DFT results

Rb7KH2Cl2Br4 (Cm) / PET-OMat-S (machine-learned potential) / bulk elastic modulus: 12 GPa
Sr2Ag5Al3 (C222), cadmium at the silver position (Cd_Ag) (site 4 of 4), 1 of 15 replaced / r²SCAN / electronic DOS in a window of about ±0.4 eV centered on the Fermi energy: 0.328 states/eV per atom
Ca2Cu3Ge (P63/mmc), (10-10)-oriented surface, 4.6 Å thick / PBEsol (remark: doubtful) / electronic DOS in a window of about ±0.2 eV centered on the Fermi energy: 0.444 states/eV per atom
Rb2Si2Se5 (C2/c), neutral selenium vacancy (V_Se) (site 3 of 6), 36 atoms per supercell / mTASK / calculated largest energy gap near the Fermi level: 4.164 eV / calculated E_gap (HOMO-LUMO): 4.164 eV
CsAg2Br3 (Cmcm) / rev-vdW-DF2 / calculated band gap: 2.03 eV
Zr2Nb2CN (P4mm), Hf substituting for Zr (next to 1 N), 5.56% Hf / MS-B86bl / electronic DOS in a window of about ±0.4 eV centered on the Fermi energy: 0.658 states/eV per atom
ZrPd5Ag2 (I4/mmm), neutral Pd-on-Ag antisite, 32-atom cell, from the pure elements / SG4 (remark: doubtful: it includes the strain energy of another functional's geometry) / ΔE_f: -0.05 eV
Ti12Cu3Ni (I4/mmm) / r2SCAN+rVV10 / V/N: 15.4 Å3/atom
AsOF (Cc) / HSE06 / calculated largest energy gap near the Fermi level: 5.522 eV / calculated E_gap (HOMO-LUMO): 5.522 eV
Ta4MoS3Se7 (R3m), neutral Se vacancy (site 6 of 7), 45-atom cell, from the pure elements / r2SCAN+SOC (remark: doubtful: it includes the strain energy of another functional's geometry) / ΔE_f: 2.59 eV
MnFe3Ni (I4mm), (110) surface, 7.9 Å film / HSE06 (remark: doubtful: it includes the strain energy of another functional's geometry) / surface formation energy: 1.69 J/m²
thortveitite (Sc2Si2O7) (C2/m), V substituting for Si, 1 in 8 / r2SCAN+rVV10 / substitution energy: 1.87 eV
Li2Ag2TiS4 (I-42m) / r²SCAN / calculated largest energy gap near the Fermi level: 1.782 eV / calculated E_gap (HOMO-LUMO): 1.782 eV
Sr2NbN3 (C2/c), silicon at the nitrogen position (Si_N) (site 3 of 4), 1 of 12 replaced / rev-vdW-DF2 / net spin magnetic moment per cell: 1.004 Bohr magnetons / maximum site-projected spin moment: 0.189 Bohr magnetons
CaIrGaAl (R3m), (11-20)-oriented surface, 4.3 Å thick / PBEsol / calculated band gap: 0.00 eV
BaCa2MgSnSiO8 (P3) / HSE06 (remark: doubtful: the cell and its end members may not have kept one structure) / mixing energy relative to BaCa2MgSi2O8 and BaCa2MgSn2O8 in the P-3 structure: 29.33 meV/atom